First-principles data

- Heusler Ru2TiSn (space group Fm-3m), temperature: 300, doping: 20: a relaxation time of 10 fs in r²SCAN with spin-orbit coupling maximum n-type power factor at room temperature (τ = 10 fs) 48.5 μW/(cm K²), power factor S²σ at optimal hole doping at room temperature for a relaxation time of 10 fs 6.6 μW/(cm K²)
- KCdAu3(CN)6 (space group P312): DFT-r2SCAN density 4.46 g/cm³, E_hull (compound itself excluded from the hull) 248 meV/atom, cohesive energy 4.98 eV per atom
- MnNi3K3O8 (space group C2/m, No. 12): r²SCAN+U volume 12 Å³/atom
- MgCuGe (space group P4/nmm): DFT-r2SCAN volume 16 Å³/atom
- Al4ZnCoNb (space group P4/mmm, No. 123), no spin: DFT-r2SCAN modulus of rigidity (G) 91 GPa, modulus of elasticity 223 GPa
- lutetium tantalate (space group P21212, No. 18): r²SCANh computed band gap 4.6 eV
- S4As2F12 (space group P-1, No. 2): r²SCAN+D4 volume 17 Å³/atom
- LiNa2P (space group P63/mmc, No. 194): LAK magnetic moment 0.0 μ_B/atom
- Ba2CoNbO6 (space group P4/mbm): r²SCAN+U magnetic moment 0.0 μ_B/atom
- MnAs2O6 (space group C2/c, No. 15): r²SCAN+U computed band gap 1.9 eV
- calcium gallate (space group Fd-3m, No. 227): r²SCAN+rVV10 bulk modulus B 169 GPa
- manganese orthosilicate (space group Pc, No. 7): DFT-HSE06 Heyd–Scuseria–Ernzerhof (HSE06) energy gap Eg 3.63 eV
- Gd6CoSi3 (space group Immm): DFT-r2SCAN largest local moment 7.44 μ_B, magnetisation μ0M 2.23 T, magnitude of the spin polarisation of the Fermi-level density of states 31 %
- TlMn2AsTe (space group I4mm, No. 107): DFT-HSE06 largest local moment 4.29 μ_B, magnetisation μ0M 0.00 T, energy gain of the FM state over the most stable alternative spin configuration -271 meV per magnetic atom
- Fe(OH)Cl2·H2O (space group P-1, No. 2): r²SCAN+rVV10 density 2.51 g/cm³, E_hull (compound itself excluded from the hull) 15 meV/atom, cohesive energy 3.69 eV per atom
- Ni2ScLu (space group Fm-3m, No. 225): DFT-r2SCAN heat of formation -0.4 eV per atom